Calculated properties

| Compound | Case | Theory | Remark | Result |
|---|---|---|---|---|
| non-crystalline In–Ga–Zn oxide with [In]:[Ga]:[Zn] = 4:2:3 | O atom (bonded to 1 In, 1 Ga and 1 Zn; 3.72 Å from the defect) at an O vacancy with one H 2.2 Å away (charge -1; as H on metal; the missing O was bonded to 1 In, 1 Ga and 2 Zn; the metals nearest to the vacant site are Zn at 1.4 Å, Ga at 1.5 Å, Zn at 2.0 Å, In at 2.4 Å and Zn at 3.4 Å) | HSE06 on r2SCAN geometries | such values missed their lab check; a learned potential made the glass; it may ionize in a larger cell; metals trap two of the electrons, and in HSE06 such forms are almost never as stable as charge +1 | nuclear quadrupole coupling constant C_Q of ¹⁷O 4.52 MHz |
| pristine (001) facet of monoclinic-phase ZrO2 | ordered monolayer of the sulfonic acid C18H38O3S (R-SO3H → RSO3* + H*, R = octadecyl, H* on a surface anion), 3.73 molecules/nm², 1 per cell | rev-vdW-DF2 | not checked against measurements; the surface may rebuild to a lower form | monolayer formation energy per molecule from the uncoated substrate and the vapor (negative values favorable) -4.19 eV; SAM formation energy per area vs the unfunctionalized surface and gas-phase precursor (favorable when negative) -15.6 eV/nm² |